Simulation summary

LDA run on Br1 Ni3 P1 Sb2 (C2, monoclinic), +0.75% uniaxial strain along [100] finished: density of states N(E) averaged over approximately E_F ± 0.4 eV = 0.528 states/eV per atom
PBE+D3(BJ) run on In1 S2 Se2 V1 (Cm, monoclinic) finished: E_form = -0.49 eV per atom
HSE06 run on hexagonal lanthanum oxide finished: computed energy band gap = 5.26 eV; vs measured: band gap = 5.7 eV
PBE run on ordered AlSb0.5As0.5 (P-4m2, tetragonal) finished: computed energy band gap = 0.71 eV
HSE06@PBE run on ordered Ge0.5Sn0.5O (P4mm, tetragonal), on the lattice of CdSnO2 finished: computed energy band gap = 1.95 eV
SevenNet-l3i5 (machine-learned potential) run on Cd7S3Se2Te2 (Imm2), +1% biaxial strain in the (010) plane finished: atomic volume = 30.2 Å3/atom
PET-MAD-S 1.6 (machine-learned potential) run on rutile tungsten dioxide finished: K_0 = 276 GPa
optB88-vdW run on Cd1 S3 Se3 Zn5 (P3m1, trigonal), +0.75% shear strain between [1-100] and [11-20] finished: computed E_g^dir = 1.010 eV
PBEsol run on Fe2 Ni1 Pt1 (P4mm, tetragonal), +2% uniaxial strain along [001] finished: atomic volume = 12.3 Å3/atom
PBE run on Fe5 Pt2 Ru1 (Cmmm, orthorhombic) finished: E_form = -0.02 eV per atom
PBE+D3(BJ) run on Re1 S4 W1 (Cm, monoclinic), +3% biaxial strain in the (100) plane finished: atomic volume = 17.8 Å3/atom
r2SCAN run on La1 Lu2 O6 Y1 (Pm, monoclinic), +2% uniaxial strain along [100] (remark: doubtful: the result may have an error that comes from the set-up or the analysis) finished: longest center-to-vertex distance in the Lu coordination polyhedron = 2.566 angstrom
r²SCAN+D3(BJ)-ATM run on In4NPAs2 (P1), Cm order with 54% unlike pairs (remark: doubtful: it includes the strain energy of another functional's geometry) finished: ΔE relative to the Cm ordered structure (46% unlike pairs) = -19.43 meV/atom
PBE run on Hf2CSi (R-3m), +1% biaxial strain in the (0001) plane finished: atomic volume = 15.8 Å3/atom
LDA run on inverse Heusler Mn2CoGe, -0.5% uniaxial strain along [001] finished: atomic volume = 11.0 Å3/atom
PBEsol run on LiAg7O4 (C2/m), +1.5% biaxial strain in the (100) plane finished: strain energy E_s = 0.689 meV/atom, average in-plane stress (σ_xx + σ_yy)/2 (tensile > 0) = 0.506 GPa